DFT results

With PBE, we obtain for monoclinic HfVO4 [P21/m, no. 11] a volume of 18.3 Å³/atom.